Compound, Symmetry, System, Method, Remark, Result
the gas-phase ligand exchange IrH(CO)4 + SiH3N(CH3)2 → Ir(N(CH3)2)(CO)4 + SiH4, -, -, ωB97X-D3(BJ), -, length of the new iridium–nitrogen bond in the first reaction product 2.10 Å; Mayer bond order (MBO) of the newly formed Ir–N bond in the first product 0.69; Hirshfeld stockholder charge on the first product's iridium atom 0.09 e; r_Si–H (new bond in product 2) 1.48 Å; Mayer bond index for the Si-H bond formed in the second product 0.96; q_Hirshfeld(Si) in product 2 0.29 e
Ni2Al3, No. 164, "bound Ar–vacancy pair, with the vacancy on the Ni site,, Ar next to 6 Al and 1 Ni, host Al displaced off the lattice sites, including the vacancy's formation, Ar taken from Ar gas, removed Ni referred to the pure element", r2SCAN, not checked against measurements, E_sol (no ZPE) 7.45 eV; ZPE-corrected solution energy 7.48 eV
a-GaZnO (Ga:Zn = 5:1), -, "O atom (bonded to 3 Ga; 3.18 Å from the defect) at interstitial H (charge -1; as a hydroxyl; nearest metals Ga at 2.3 Å, Ga at 2.4 Å, Ga at 2.6 Å, Zn at 2.7 Å and Ga at 3.1 Å)", r2SCAN, "not checked against measurements; a learned potential made the glass; metals trap two of the electrons; without the cell's charged background, about 0.2 eV higher per unit of positive charge; with the core hole its sign may differ", "O 1s XPS binding energy shift (initial-state approximation) referenced to the mean of all O sites in the defect-free film 0.09 eV; O 1s binding energy shift in the initial-state approximation, relative to the same atom without the defect -0.28 eV"
"OH-terminated m-HfO2(-111) (terminal OH: 2.3 nm⁻², bridging OH: 2.3 nm⁻²)", -, "surface O atom (bonded to 3 Hf, and to Al of the adsorbate; 1.6 Å below the adsorbate-free surface's top heavy atom) beside the adsorbed product of the step O-H* + O-AlMe(OiPr)* → (O)2Al(OiPr)* + CH4 (earlier: AlMe2(OiPr) monomer binds at O-H and loses Me as CH4), θ = 0.76 nm⁻²", HSE06 ΔSCF on r2SCAN+rVV10 geometries, "its lab check passed, but had no case like this; the product may have lower forms", "O 1s binding energy (referenced to the vacuum level of the adsorbate-free surface, calibrated to one measured line) 535.37 eV; O 1s BE shift from the substrate signal 0.17 eV"
amorphous ZrO2 on an amorphous Al2O3 substrate, -, "O vacancy (charge 0; 5.5 Å into the amorphous ZrO2 from the interface; nearest its centre are Zr at 2.1 Å, Zr at 2.1 Å and Zr at 2.1 Å) in a stack", PBEsol on HSE06 geometries, atoms' shifts narrowly missed their lab check; one small model of the interface, initial-state contribution to the defect-induced O 1s binding-energy shift of an atom 3.7 Å from the defect's center -0.03 eV; initial-state contribution to the defect-induced O 1s binding-energy shift of an atom 3.8 Å from the defect's center -0.30 eV
RuF3 adsorbed on the Al/Ru-terminated RuAl(110) surface, -, -, rev-vdW-DF2, this method missed its lab check on binding energies, harmonic Gibbs free energy of adsorption at 10 Pa and 200 °C -3.85 eV; harmonic Gibbs free energy of adsorption at 10 Pa and 300 °C -3.54 eV; harmonic Gibbs free energy of adsorption at 10 Pa and 400 °C -3.24 eV
a-InGaZnO (In:Ga:Zn = 3:1:2), -, "H atom (of a hydroxyl; nearest O at 1.015 and 1.53 Å; its O has Ga at 1.86 Å (which has 5 O), In at 2.11 Å (6 O)) at interstitial H (charge +1; as a hydroxyl; nearest metals Ga at 2.3 Å, In at 2.7 Å, In at 2.7 Å, In at 2.9 Å and In at 2.9 Å)", r2SCAN, "such values missed their lab check, which had only other elements; a learned potential made the glass; includes a lasting rearrangement of the glass", ²H quadrupolar coupling constant (C_Q) 0.159 MHz; ηQ 0.14
"hydroxylated wurtzite ZnO(0001), with 5.6 bridging OH per nm²", -, "surface Zn atom (bonded to 3 O, and to N of the adsorbate; 1.2 Å below the adsorbate-free surface's top heavy atom; one of 2 alike) beside the adsorbed product of the step O-H* + Hf(NMe2)4 → O-Hf(NMe2)3* + HNMe2, coverage 0.92 per nm²", r2SCAN+rVV10, the slab has an unscreened polarization field; the product may have lower forms, distance from Zn to its nearest bonded O neighbour 1.98 Å; longest Zn–O bond length 2.01 Å; Zn–N(ads) bond length 2.05 Å
bare Mo(110), -, "C atom (bonded to H and 2 C, and to Mo of the surface; C-C 1.46 to 1.47 Å, C-surface Mo 2.45 Å) of intact adsorbed (benzene)(1,3-cyclohexadiene)ruthenium, coverage 0.89 per nm²", RPBE ΔSCF on r2SCAN+rVV10 geometries, "its lab check passed, but had no case like this; partly dissociated, with a bond stretched by over 18%", "C 1s binding energy (referenced to the Fermi level, calibrated to one measured line) 284.43 eV"
pristine α-Al2O3(0001), -, "surface Al atom (bonded to 3 O, and to N of the adsorbate; 0.4 Å above the adsorbate-free surface's top heavy atom) beside intact adsorbed NH, θ = 0.73 nm⁻²", r2SCAN+rVV10, -, distance from Al to its nearest bonded O neighbour 1.70 Å; longest Al–O bond length 1.82 Å; Al–N(ads) bond length 1.86 Å
O3* on hfac-precovered Ru(0001) (1.3 hfac/nm²), -, "1.59 nm² cell, hfac: hexafluoroacetylacetonate", optB88-vdW//rev-vdW-DF2, "the same calculation in rev-vdW-DF2 missed its lab check on clean surfaces; an adsorbed state may be short-lived; only a state on top of the layer, and a chemisorbed one may have been missed; it may split as it lands", chemisorption or physisorption energy (negative if bound) -0.30 eV
F⁻-assisted H2O2 oxidation of the Si–H bond in Si(SiH3)2(OH)-H in water (Si cluster model), -, "microsolvated with 3 more H2O, 1 mol/L etchant, pre-formed etchant complex, alternative route, oxidation in several steps", ωB97M-V/C-PCM//B3LYP-D4, "this method missed its lab check; probably too high, as this functional overestimates saddles with a long O-O bond", "effective activation Gibbs energy at 25 °C (maximum rise above the lowest preceding minimum, reactants included) 98.2 kJ mol⁻¹"
am-Ga2O3, -, "Ga atom (bonded to 5 O; 3.88 Å from the defect) at an O vacancy holding two H (charge +2; as one H on metal and a hydroxyl; the missing O was bonded to 3 Ga; nearest metals Ga at 1.8 Å, Ga at 1.8 Å, Ga at 2.3 Å, Ga at 2.9 Å and Ga at 3.3 Å)", r2SCAN, "not checked against measurements; a learned potential made the glass; without the cell's charged background, about 0.2 eV higher per unit of positive charge; with the core hole its sign may differ", "Ga 1s XPS binding energy shift (initial-state approximation) referenced to the mean of all Ga sites in the defect-free film 0.28 eV; Ga 1s binding energy shift in the initial-state approximation, relative to the same atom without the defect 0.20 eV"
clean Si(001)-2×1, -, "band of the rock of PH2 bonded to Si (one mode per cell) at the reacting site after the step PH3(g) → PH2* + H* (at the two atoms of one dimer (bare Si and bare Ge)), 2.4 nm² cell", PBEsol, not checked against measurements; the product may have lower forms, absolute IR intensity A per cell (E-field perpendicular to the surface) 2.3 km/mol
bare rutile TiO2(110), -, "ordered monolayer of the sulfonic acid C4H10O3S (R-SO3H → RSO3* + H*, R = butyl, H* on a surface anion)", optB88-vdW on rev-vdW-DF2 geometries, "not checked against measurements; sensitive to the slab's thickness; a small difference, which magnifies errors", reaction energy per additional molecule as coverage goes from 2.61 to 3.49 nm⁻² (negative if favourable) -1.4 eV
reaction Zr(N(CH3)2)3(Cp)* → Zr(N(CH3)2)2(Cp)* + N(CH3)2* on Al-terminated D023-ZrAl3(110), -, -, rev-vdW-DF2, this method missed its lab check, "forward barrier Ea,fwd, referenced to the adsorbed reactant 0.16 eV; transition-state energy referenced to the vapor-phase reactant -1.47 eV"